Calculated properties

At the DFT (PBEsol) level, Hf4GaGeB2 in P-6m2 shows a N(E) within ~0.2 eV of E_F of 0.515 states/eV per atom, a Hill shear modulus of 77.58 GPa, a Hill-averaged Young's modulus of 192.7 GPa, an elastic stiffness coefficient c11 of 230.3 GPa, an elastic stiffness coefficient c12 of 76.43 GPa and an elastic stiffness coefficient c13 of 80.56 GPa.

According to HISS, orthorhombic CoMo₅Nb₂ in Pmmm, No. 47 has a N(E) within ~0.2 eV of E_F of 0.361 states/eV per atom, a spin polarization P close to the Fermi level of 7.59 % and a largest single-site spin moment (m_max) of 1.919 Bohr magnetons.